Computed values

| crystal | case | method | remark | lower limit of log10 of the uptake rate on W(110) over that on SiO2 (150 °C) | upper limit of log10 of the uptake rate on W(110) over that on SiO2 (150 °C) |
|---|---|---|---|---|---|
| clean tungsten (110) versus OH-terminated amorphous SiO₂ (4.1 OH/nm²) | initial uptake of (ethylcyclopentadienyl)(pyrrolyl)ruthenium with no inhibitor, P_prec = 10 Pa | transition-state theory on rev-vdW-DF2//r2SCAN+rVV10 (no better than guessing on published processes) | this method missed its lab check on sticking probabilities; first steps on ideal surfaces, not a film's selectivity; one patch of a glass that a learned potential made; the limits are for a further step that takes 1 s or no time; the slab has a lower form; this approach missed its lab check on selectivity; uptake on SiO2 is rough; uptake on W(110) may be too high | 0.0 | 6.9 |